{"formula": "bare wurtzite ZnO(10-10)", "case": "ordered monolayer of the amine C12H27N (R-NH2 → RNH2*, R = dodecyl), 3.98 molecules per nm², 2 per cell", "xc": "optB88-vdW on rev-vdW-DF2 geometries", "remark": "not checked against measurements", "energy change per molecule on reaction of the gas with the uncoated surface (negative if energy is released) [eV]": -2.72}
{"formula": "phosphosilicate glass with one P to eight Si (modelled as Si32P4O74)", "case": "reaction Si-O + H2S → Si-SH + H-O of one molecule with one Si-O bond, at one 1.63 Å bond picked for a low transition state, with the attacked Si bonded to 4 O, and the leaving O to 2 Si at an angle of 127° to the bond", "xc": "rev-vdW-DF2 on r²SCAN+rVV10 geometries", "remark": "not checked against measurements; the glass is a bond-switching model", "E(pre-reaction complex) − E(empty glass) − E(free molecule) [eV]": -0.26}
{"formula": "non-crystalline In-Zn oxide of metal composition In:Zn = 5:1", "case": "O atom (bonded to 3 In; 3.69 Å from the defect) at an O vacancy holding one H (charge -1; as H on metal; the missing O was bonded to 4 In; nearest metals In at 1.9 Å, In at 2.0 Å, In at 2.3 Å, In at 2.9 Å and Zn at 3.7 Å)", "xc": "LAK on r²SCAN geometries", "remark": "such values missed their lab check; a learned potential made the glass; it may ionize in a larger cell; metals trap two of the electrons, and in HSE06 such forms are almost never as stable as charge +1", "¹⁷O QCC (C_Q) [MHz]": 4.23}
{"formula": "non-crystalline In-Ga oxide of metal composition In:Ga = 1:5", "case": "O atom (bonded to 2 In and 1 Ga; to 1 In and 2 Ga without the defect; 2.45 Å from the defect) at interstitial H (charge -1; as H on metal; nearest metals Ga at 1.5 Å, In at 2.5 Å, Ga at 2.8 Å, Ga at 2.9 Å and Ga at 3.2 Å)", "xc": "r²SCAN", "remark": "such values missed their lab check; a learned potential made the glass; usually not the lowest form at this charge", "¹⁷O QCC (C_Q) [MHz]": 5.80, "EFG asymmetry parameter η": 0.76}
{"formula": "bare m-HfO₂(001) surface", "case": "surface O atom (bonded to 3 Hf; 2.7 Å below the adsorbate-free surface's top heavy atom; one of 2 alike) beside intact adsorbed CHF3, adsorbed at an areal density of 0.95/nm²", "xc": "HSE06 ΔSCF on r²SCAN+rVV10 geometries", "remark": "its lab check passed, but had no case like this; the surface is metastable, as it has a lower form; a bond of the surface opens", "BE(O 1s) relative to E_vac of the surface prior to adsorption (single-line experimental calibration) [eV]": 535.96, "ΔEB(O 1s) relative to the substrate line [eV]": -0.08}
{"formula": "acetylacetone (enol) adsorbed on hydroxylated α-Al2O3(0001), with 5.1 terminal OH and 5.1 bridging OH per nm²", "case": "intact molecule, surface coverage 0.73 nm^-2", "xc": "r²SCAN+rVV10", "remark": "a bond of the surface opens", "slab deformation energy [eV]": 1.60, "energy cost of distorting the adsorbate from its free geometry to its adsorbed geometry [eV]": 1.12, "interaction energy between the distorted adsorbate and distorted surface [eV]": -4.25, "non-local van der Waals contribution to the adsorption energy [eV]": -0.45}
{"formula": "the reaction Ti(CH3)2Cp2* → Ti(cyclo[CCHCHCHCH])(CH3)2(Cp)* + H* on Si/Ti-terminated Ti5Si3(0001)", "xc": "rev-vdW-DF2", "remark": "the program warned about an electronic state; the barrier may be too low, as DFT didn't follow the whole path", "length of the breaking C-H bond in the transition state [Å]": 1.72, "absolute value of the transition-state imaginary frequency, frozen slab [cm^-1]": 417, "net atomic Bader charges summed over the adsorbate in the transition state [e]": -1.06, "ZPE(TS) − ZPE(reactant state) [eV]": -0.12}
{"formula": "α-cristobalite SiO₂(101) with 4.9 Si–H groups/nm²", "case": "one impact of a neutral 25 eV Ar atom, impinging along the normal, aimed 0.1 Å from the highest Si, with the line 0.68 Å from an H atom 1.3 Å over the top and 0.10 Å from an Si atom in the top level, surface at 0 K, depths below the host's highest atom (above it negative)", "xc": "r²SCAN molecular dynamics", "remark": "the total energy wasn't well conserved; one trajectory, not a mean", "potential energy change at 1.2 fs [eV]": 0.00, "potential energy change at 7.1 fs [eV]": 0.15, "potential energy change at 13 fs [eV]": 1.09, "potential energy change at 19.7 fs [eV]": 3.04, "potential energy change at 26.2 fs [eV]": 8.12, "potential energy change at 31.6 fs [eV]": 13.55}
{"formula": "atomic oxygen adsorbed on the Ir(211) surface with 1.6 preadsorbed acetylacetonate ligands per nm²", "case": "1.82 nm² cell, acac: acetylacetonate", "xc": "optB88-vdW//rev-vdW-DF2", "remark": "the same calculation in rev-vdW-DF2 missed its lab check on clean surfaces; the layer has a lower arrangement that the search missed; the search may have missed a lower arrangement of the layer; the clean surface's cell may differ in width", "coverage-induced change in adsorption energy from the clean surface (positive if weaker) [eV]": 0.05}
{"formula": "(0001) face of ruthenium with 25% of its hcp hollows filled by oxygen in a 2×2 superstructure", "case": "Cl atom (in Cl3Si; bonded to Si; Cl-Si 2.02 Å) of the adsorbed product of the step Si2Cl6 → SiCl3* + SiCl3* (SiCl3 = trichlorosilyl), adsorbed at an areal density of 0.99/nm²", "xc": "PBEsol ΔSCF on r²SCAN+rVV10 geometries", "remark": "not checked against measurements; the product may have lower forms", "Cl 2p3/2 binding energy shift relative to Cl bonded to Si in gas-phase Si₂Cl₆ (work function of the adsorbate-free surface added) [eV]": -1.03}
{"formula": "W_Ti-doped cubic SrTiO₃ (Pm-3m) at 6.25% Ti-site occupancy (1.0×10^21 cm^-3)", "case": "without spin-orbit coupling, periodic arrangement of neutral dopant atoms, undoped bulk r2SCAN cell dimensions", "xc": "r²SCAN", "remark": "not checked against measurements", "εF − εc for rigid undoped-host bands at matched electron concentration [eV]": 0.220, "N(EF) of the undoped host with rigid bands filled to the same electron concentration [per eV per cm³]": 1.6e+22}
{"formula": "the reaction Ni(iPr-dad)* → Ni(CH3CH(CH2)NCHCHNCH(CH3)CH3)* + H* on Al-terminated NiAl(100)", "case": "iPr-dad: 1,4-diisopropyl-1,4-diazabutadiene", "xc": "harmonic transition-state theory on RPBE//rev-vdW-DF2", "log10 of the forward rate coefficient in s⁻¹ at 200 °C": -0.3, "log10 of the forward rate coefficient in s⁻¹ at 300 °C": 2.0, "log10 of the forward rate coefficient in s⁻¹ at 400 °C": 3.6, "lg(k_rev/s⁻¹) at 300 °C, site-normalised, unit coverages": -3.0}
{"formula": "dimerized Ge(100) (2×1) fully covered by SH/H pairs, one per dimer, with the SH groups in line along one side of the row", "case": "Hf atom (in C6H18HfN3; bonded to 3 N, and to S of the surface) of the adsorbed product of the step S-H* + Hf(NMe2)4 → S-Hf(NMe2)3* + HNMe2, adsorbed at an areal density of 0.78/nm²", "xc": "HSE06 ΔSCF on r²SCAN+rVV10 geometries", "remark": "its lab check passed, but had no case like this; its calibration, in a metal, may not carry over; the product may have lower forms; less sure for a transition metal in a compound", "BE(Hf 4f7/2) relative to E_vac of the surface prior to adsorption (single-line experimental calibration) [eV]": 20.18}
{"formula": "nitrided 4H-SiC(112̄0)/SiO₂ stack", "case": "C atom (bonded to 1 H at 1.11 Å and 3 Si at 1.94 to 1.98 Å; bonded to the added H; 3.8 Å into the 4H-SiC from the interface) at interstitial H (charge +1; 4.8 Å into the 4H-SiC from the interface) in a stack", "xc": "PBEsol ΔSCF on HSE06 geometries", "remark": "atoms' shifts narrowly missed their lab check; one small model of the interface", "C 1s CLS vs. the mean BE inside defect-free 4H-SiC [eV]": 1.49, "initial-state contribution to the C 1s core-level shift relative to the mean line position inside defect-free 4H-SiC [eV]": 1.46, "C 1s binding energy shift due to final-state effects, relative to the average inside the 4H-SiC with the defect absent [eV]": 0.03}
{"formula": "reaction Rh(EtCp)(cod)* + O* → Rh(cod)* + cyclo[C(CH2CH3)CH(O)CHCHCH]* on Rh(100)", "case": "cod: 1,5-cyclooctadiene", "xc": "RPBE//rev-vdW-DF2", "remark": "this method puts whole depositions too far uphill; an adsorbed state has a lower form, perhaps behind a barrier", "energy change of the surface reaction, each species adsorbed on its own [eV]": -1.31}
{"formula": "Hf(NH₃)Cl* → Hf(NH₃)* + Cl* on Hf/N-terminated HfN(100)", "xc": "harmonic transition-state theory on optB88-vdW//rev-vdW-DF2", "remark": "the same calculation in rev-vdW-DF2 missed its lab check on barriers", "log10 of the forward rate coefficient in s⁻¹ at 200 °C": 5.6, "log10 of the forward rate coefficient in s⁻¹ at 300 °C": 6.7, "log10 of the forward rate coefficient in s⁻¹ at 400 °C": 7.5}
{"formula": "a-C:H with a hydrogen content of 36 at.% (simulation cell C₉₆H₅₄)", "case": "reaction C=C + HCl → C(Cl)-CH of one molecule with one C=C bond, at one 1.34 Å bond picked for a low transition state, with the attacked C bonded to 3 C, and the double bond's other C to 1 H and 2 C at angles of 119° and 126° to the bond", "xc": "rev-vdW-DF2 on r²SCAN+rVV10 geometries", "remark": "the same calculation in r2SCAN+rVV10 missed its lab check on reaction energies; the glass is a bond-switching model", "net reaction energy E_rxn (reference: molecule in vacuum and empty glass matrix, negative values favorable) [eV]": -0.51}
{"formula": "[Cd(H₃SiO₄)₂(H₂O)₄](aq)", "case": "octahedral, singlet, ligand bound by 2 O, protonated at O ×6; ligand, in any protonation state: silicate", "xc": "B3LYP-D4/C-PCM with no outer waters", "min. Cd–O bond length (ligand O) [Å]": 2.210, "longest Cd–O ligand donor-atom distance [Å]": 2.273, "shortest Cd–OH2 bond length [Å]": 2.371, "Cd–H2O bond length (max) [Å]": 2.525}
{"formula": "the reaction Al(dmap)(CH3)* → Al(dmap)* + CH3* on Al/Cu-terminated θ-CuAl2(101)", "case": "dmap: 1-dimethylamino-2-propoxide", "xc": "harmonic transition-state theory on rev-vdW-DF2", "remark": "this method missed its lab check on barriers", "log10 of the forward rate coefficient in s⁻¹ at 200 °C": 2.1, "log10 of the forward rate coefficient in s⁻¹ at 300 °C": 3.9, "log10 of the forward rate coefficient in s⁻¹ at 400 °C": 5.1, "lg(k_rev/s⁻¹) at 300 °C, site-normalised, unit coverages": 5.1}
{"formula": "B1 MgO", "case": "Os_{Mg} center, total magnetization (μB): 1 for q = +1, 0 for q = 0", "xc": "DD-r²SCAN", "remark": "the carrier changes its orbital on the way; such barriers missed their lab check, and real ones can be far lower", "classical activation energy for electron capture at charge +1, from the CC diagram [eV]": 1.49, "Marcus barrier for conduction-band electron capture by the +1 charge state [eV]": 1.48, "non-radiative hole-capture barrier by Marcus theory, starting from charge state 0 [eV]": 2.29}
{"formula": "A-type La₂O₃", "case": "C_{O} center, spin magnetic moments of 1 and 2 μB in charge states +3 and +2, respectively, metastable in charge state +2", "xc": "HSE", "remark": "one charge is never the lowest (negative U); a lower electronic state was found; the carrier changes its orbital on the way; the host also self-traps holes; such barriers missed their lab check, and real ones can be far lower", "non-radiative hole-capture barrier by Marcus theory, starting from charge state +2 [eV]": 1.95}
{"formula": "Ti–N bond scission by HF(aq) in the TiF₃-NH₂ cluster model of an oxidized Ti nitride surface", "case": "3 additional explicit water molecules, 1 M etchant, pathway in which the metal first binds the incoming group", "xc": "B3LYP-D4/C-PCM", "remark": "this method missed its lab check; the metal has fewer neighbors than in many solids, so may react far more easily than its film; the metal may hold too few waters; ωB97M-V's barriers on metals are below measured ones", "increase in Gibbs energy at 25 °C across the pair of points setting the barrier in ωB97M-V [kJ/mol]": 58.7}
{"formula": "3.1 HF nm⁻² adsorbed on fluorinated anatase TiO₂(001) bearing 4.7 terminal F nm⁻²", "case": "simulation cell with a 1.28 nm² cross-section parallel to the surface", "xc": "HSE06//r²SCAN+rVV10", "remark": "a rebuilt layer, which a real surface needn't reach", "vacuum-level shift ΔE_vac from the unmodified surface, with the slab-interior potential as reference [eV]": -0.65}
{"formula": "rutile GeO₂", "sg": "P4₂/mnm, tetragonal", "case": "Fe_{Ge} center, charge -1, spin 5/2, about D2h symmetry, nucleus: Ge with 6 O at 1.83 to 1.92 Å, 3.44 Å from the atom with the most spin, mean of 4 alike", "xc": "DD-PBE0 on HSE06 geometries", "remark": "the isotropic part lacks core polarization", "isotropic component of the germanium-73 hyperfine tensor [MHz]": -0.60, "b(⁷³Ge) (hyperfine tensor with A∥ = a + 2b) [MHz]": -0.10}
{"formula": "monoclinic ZrO₂", "case": "nearest-neighbor Sr_{Zr}–C_{O} pair, charge +2, at a 3-fold site of O, C1 symmetry, local vibrational mode: the highest of 3", "xc": "PBEsol at r²SCAN's lattice", "remark": "its lab check passed, but had no case like this; the structure may be metastable in r2SCAN", "harmonic vibrational wavenumber [cm^-1]": 1279}
{"formula": "amorphous In-Ga-Zn-O (In:Ga:Zn = 2:1:3)", "case": "O atom (bonded to 4 Zn; 3.44 Å from the defect) at interstitial H (charge +1; as a hydroxyl; nearest metals Zn at 2.4 Å, In at 2.7 Å, In at 2.7 Å, Zn at 2.9 Å and Zn at 3.0 Å)", "xc": "r²SCAN", "remark": "such values missed their lab check; a learned potential made the glass", "¹⁷O QCC (C_Q) [MHz]": -2.38, "EFG asymmetry parameter η": 0.59}
{"formula": "non-crystalline Ga-Zn oxide of metal composition Ga:Zn = 1:1", "case": "Ga atom (bonded to 4 O; 2.42 Å from the defect) at an O vacancy (charge +2; the missing O was bonded to 2 Ga and 1 Zn; nearest metals Zn at 1.8 Å, Ga at 2.0 Å, Ga at 2.4 Å, Ga at 3.0 Å and Zn at 3.2 Å)", "xc": "r²SCAN", "remark": "such values missed their lab check; a learned potential made the glass; the sign means little, as η is near 1", "nuclear quadrupole coupling constant C_Q of ⁷¹Ga [MHz]": 22.7, "EFG asymmetry parameter η": 0.92}
{"formula": "missing O atom near the interface of amorphous ZrO₂ with amorphous Al₂O₃", "case": "0.1 Å into the a-Al₂O₃ from interface 1", "xc": "HSE", "remark": "one site in one model; one charge is only metastable; the glass itself may hold the carrier; this method missed its lab check", "defect level (-1/-2) above EV of a-ZrO₂ [eV]": 5.08}
{"formula": "wurtzite GaN", "sg": "P63mc", "case": "Fe on Ga's site next to Mg on Ga's site, charge -1, spin 5/2, about Cs symmetry, nucleus: Fe with 4 N at 1.92 to 1.98 Å, part of the defect and with the most spin", "xc": "r²SCAN on HSE06 geometries", "net unpaired spin inside the atomic Voronoi polyhedron [electrons]": 3.978}
{"formula": "cubic Mo₃Si", "sg": "Pm3̄n, cubic", "case": "Mn_{Mo} center", "xc": "optB86b-vdW on r²SCAN geometries", "local magnetic moment on Mn [μ_B]": 1.10}
{"formula": "orthorhombic Ta₃N₅", "case": "Au_{Ta} center, 8f position, 6-fold N coordination at mean distance 2.09 Å, chemical potentials vs the elements: Au 0 eV, Ta -1.68 eV", "xc": "r²SCAN with HSE06 band edges", "remark": "not checked against measurements", "formation energy E_f of the defect with charge 0 for a Fermi level at the top of the valence band [eV]": 7.75, "formation energy E_f of the defect with charge -1 for a Fermi level at the top of the valence band [eV]": 9.17, "formation energy E_f of the defect with charge -2 for a Fermi level at the top of the valence band [eV]": 10.37, "formation energy E_f of the defect with charge -3 for a Fermi level at the top of the valence band [eV]": 11.97, "formation energy E_f of the defect with charge -4 for a Fermi level at the top of the valence band [eV]": 13.38, "energy of defect formation with the Fermi level at the gap centre [eV]": 7.75}
{"formula": "Hhfac (enol tautomer)/clean GaAs(110)", "case": "intact molecule, surface coverage 0.74 nm^-2", "xc": "r²SCAN+rVV10", "adsorbate net charge from Bader analysis [e]": -0.98, "change in vacuum level on adsorption [eV]": 0.51}